According to GGA-PBEsol, Ca2HfNb3Ir4 (C222, No. 21) has a DOS within ~0.2 eV of EF of 0.389 states/eV per atom.
According to LDA, LaNiCuSi2 (P4/nmm) has a DOS within ~0.2 eV of EF of 0.397 states/eV per atom.
According to GGA-PBEsol, Zn2Ge3 (C2/m) (on the lattice of Mg2Ge3) has a DOS within ~0.2 eV of EF of 0.471 states/eV per atom.
According to optPBE-vdW, LaRuAuGa2 (P4/nmm) has a DOS within ~0.2 eV of EF of 0.792 states/eV per atom.
According to GGA-PBEsol, Ca2Fe2Pb2C (C2/m, No. 12) (ε_biax = -1.5% in the (001) plane) has a DOS within ~0.2 eV of EF of 0.555 states/eV per atom, a strain energy of 2.723 meV atom⁻¹ and an average in-plane stress (σxx + σyy)/2 (tensile > 0) of -1.397 GPa.
According to LDA, Al3Cu7 (Cm, No. 8) (keeping the Ni3Cu7 lattice) has a DOS within ~0.2 eV of EF of 0.284 states/eV per atom.
At the r²SCAN level, δ-Al3Ni2 (+1.5% shear, axes [1-100] and [0001]) shows a DOS within ~0.2 eV of EF of 0.238 states/eV per atom, a strain energy of 0.916 meV atom⁻¹ and a τ_shear of 1.489 GPa.
According to LDA, RuGe (C2/m, No. 12) ([001] axis strained uniaxially by +2%) has a DOS within ~0.2 eV of EF of 0.789 states/eV per atom.